DFT results

DFT-r2SCAN predicts that an In atom (bonded to 5 O; 2.72 Å from the defect) at interstitial H (charge +1; as a hydroxyl; nearest metals Ga at 2.5 Å, In at 2.7 Å, Zn at 3.0 Å, In at 3.2 Å and Ga at 3.6 Å) in a-InGaZnO4 cooled at a rate of 270 × 10¹² K/s (remark: such values missed their lab check, which had only other elements; a learned potential made the glass) has a C_Q (e²qQ/h) of ¹¹⁵In of -220 MHz and an electric field gradient asymmetry parameter of 0.69.
DFT-r2SCAN predicts that an In atom (bonded to 4 O; to 5 O without the defect; 2.65 Å from the defect) at an O vacancy holding one H (charge +1; as H on metal; the missing O was bonded to 3 In and 1 Ga; nearest metals In at 2.0 Å, Ga at 2.0 Å, In at 2.7 Å, In at 3.3 Å and Ga at 3.6 Å) in a-InGaZnO (In:Ga:Zn = 2:1:1) (remark: such values missed their lab check, which had only other elements; a learned potential made the glass) has a C_Q (e²qQ/h) of ¹¹⁵In of 345 MHz and an electric field gradient asymmetry parameter of 0.64.
DFT-r2SCAN gives an In atom (bonded to 5 O and 1 H; to 6 O without the defect; 1.92 Å from the defect) at an O vacancy holding one H (charge -1; as H on metal; the missing O was bonded to 3 In; nearest metals In at 1.8 Å, In at 1.9 Å, In at 2.2 Å, In at 3.5 Å and In at 3.5 Å) in amorphous In2O3 (remark: such values missed their lab check, which had only other elements; a learned potential made the glass; it may ionize in a larger cell; metals trap two of the electrons, and in HSE06 such forms are almost never as stable as charge +1) a C_Q (e²qQ/h) of ¹¹⁵In of -146 MHz and an electric field gradient asymmetry parameter of 0.86.
LAK on r²SCAN geometries predicts that an In atom (bonded to 6 O; 3.77 Å from the defect) at interstitial H (charge -1; as a hydroxyl; nearest metals In at 2.6 Å, In at 2.7 Å, In at 2.7 Å, Zn at 2.9 Å and Zn at 3.1 Å) in indium zinc oxide (amorphous, 1 In per 1 Zn) (remark: such values missed their lab check, which had only other elements; a learned potential made the glass; metals trap two of the electrons, and in HSE06 such forms are almost never as stable as charge +1; includes a lasting rearrangement of the glass) has a C_Q (e²qQ/h) of ¹¹⁵In of -102 MHz.
DFT-r2SCAN gives an In atom (bonded to 5 O; 3.69 Å from the defect) at an O vacancy (charge +2; the missing O was bonded to 1 In, 1 Ga and 2 Zn; nearest metals Zn at 2.0 Å, Ga at 2.1 Å, In at 2.3 Å, Zn at 2.8 Å and Zn at 3.0 Å) in a-InGaZnO (In:Ga:Zn = 5:1:6) (remark: such values missed their lab check, which had only other elements; a learned potential made the glass) a C_Q (e²qQ/h) of ¹¹⁵In of 366 MHz and an electric field gradient asymmetry parameter of 0.43.
DFT-r2SCAN predicts that an In atom (bonded to 6 O at 2.09 to 2.36 Å) in a-InGaZnO (In:Ga:Zn = 3:1:1) (pristine structure from quench run 4) (remark: such values missed their lab check, which had only other elements; a learned potential made the glass) has a C_Q (e²qQ/h) of ¹¹⁵In of -258 MHz and an electric field gradient asymmetry parameter of 0.81.
DFT-r2SCAN predicts that an In atom (bonded to 6 O at 2.06 to 2.36 Å) in indium gallium oxide (amorphous, 1 In per 1 Ga) (pristine structure from quench run 1) (remark: such values missed their lab check, which had only other elements; a learned potential made the glass) has a C_Q (e²qQ/h) of ¹¹⁵In of -237 MHz and an electric field gradient asymmetry parameter of 0.10.
LAK on r²SCAN geometries gives an In atom (bonded to 6 O; 3.98 Å from the defect) at interstitial H (charge -1; as a hydroxyl; nearest metals Ga at 2.4 Å, In at 2.6 Å, Zn at 2.7 Å, In at 2.7 Å and In at 2.9 Å) in amorphous In-Ga-Zn oxide (In:Ga:Zn = 3:1:2) (remark: such values missed their lab check, which had only other elements; a learned potential made the glass; metals trap two of the electrons, and in HSE06 such forms are almost never as stable as charge +1; includes a lasting rearrangement of the glass) a C_Q (e²qQ/h) of ¹¹⁵In of -138 MHz.
HSE06 on r²SCAN geometries gives an In atom (with a share of the trapped electrons; neighbours O at 2.13, 2.13, 2.27, 2.48 and 2.59 Å; nearest metal Zn at 2.86 Å; 4.5 Å from the defect) at interstitial H (charge -1; as a hydroxyl; nearest metals Zn at 2.4 Å, Ga at 2.5 Å, Ga at 2.6 Å, In at 2.8 Å and Ga at 2.8 Å) in a-InGaZnO (In:Ga:Zn = 2:1:2) (remark: such values missed their lab check, which had only other elements; a learned potential made the glass; the structure isn't a minimum in HSE06; it may ionize in a larger cell; metals trap two of the electrons, and in HSE06 such forms are almost never as stable as charge +1; includes a lasting rearrangement of the glass; the sign means little, as η is near 1) a C_Q (e²qQ/h) of ¹¹⁵In of -209 MHz and an electric field gradient asymmetry parameter of 0.96.
HSE06 on r²SCAN geometries predicts that an In atom (bonded to 6 O; 2.97 Å from the defect) at interstitial H (charge +1; as a hydroxyl; nearest metals In at 2.7 Å, In at 2.8 Å, In at 2.9 Å, In at 3.0 Å and In at 3.1 Å) in amorphous In-Ga-Zn oxide (In:Ga:Zn = 4:1:1) (remark: such values missed their lab check, which had only other elements; a learned potential made the glass; includes a lasting rearrangement of the glass) has a C_Q (e²qQ/h) of ¹¹⁵In of 358 MHz.
LAK on r²SCAN geometries gives an In atom (bonded to 5 O at 2.04 to 2.30 Å) in a-InGaZnO (In:Ga:Zn = 2:3:1) (pristine structure from quench run 2) (remark: such values missed their lab check, which had only other elements; a learned potential made the glass) a C_Q (e²qQ/h) of ¹¹⁵In of -248 MHz.
r²SCAN with semicore states predicts that an In atom (bonded to 6 O at 2.14 to 2.32 Å) in amorphous In-Ga-Zn oxide (In:Ga:Zn = 4:2:3) (defect-free, quenched sample 1) (remark: such values missed their lab check, which had only other elements; a learned potential made the glass) has a C_Q (e²qQ/h) of ¹¹⁵In of 204 MHz.
LAK on r²SCAN geometries predicts that an In atom (bonded to 5 O; to 6 O without the defect; 2.37 Å from the defect) at an O vacancy holding one H (charge -1; as H on metal; the missing O was bonded to 3 In; nearest metals In at 2.1 Å, In at 2.2 Å, In at 2.4 Å, Ga at 2.9 Å and In at 3.5 Å) in amorphous In-Ga-Zn oxide (In:Ga:Zn = 10:1:1) (remark: such values missed their lab check, which had only other elements; a learned potential made the glass; it may ionize in a larger cell; metals trap two of the electrons, and in HSE06 such forms are almost never as stable as charge +1; includes a lasting rearrangement of the glass; the sign means little, as η is near 1) has a C_Q (e²qQ/h) of ¹¹⁵In of 178 MHz.
HSE06 on r²SCAN geometries predicts that an In atom (bonded to 5 O; 3.66 Å from the defect) at interstitial H (charge -1; as H on metal; nearest metals In at 1.9 Å, In at 1.9 Å, Zn at 3.0 Å, Ga at 3.3 Å and In at 3.4 Å) in a-InGaZnO (In:Ga:Zn = 2:2:1) (remark: such values missed their lab check, which had only other elements; a learned potential made the glass; usually not the lowest form at this charge) has a C_Q (e²qQ/h) of ¹¹⁵In of -233 MHz.
HSE06 on r²SCAN geometries predicts that an In atom (bonded to 6 O at 2.08 to 2.37 Å) (the higher in coupling of 2 such) in amorphous In-Ga oxide (In:Ga = 3:1) (defect-free, quenched sample 3) (remark: such values missed their lab check, which had only other elements; a learned potential made the glass; the sign means little, as η is near 1) has a C_Q (e²qQ/h) of ¹¹⁵In of 231 MHz.
r²SCAN with semicore states predicts that an In atom (bonded to 6 O at 2.09 to 2.26 Å) in a-InGaZnO (In:Ga:Zn = 5:1:3) (pristine structure from quench run 1) (remark: such values missed their lab check, which had only other elements; a learned potential made the glass) has a C_Q (e²qQ/h) of ¹¹⁵In of 137 MHz.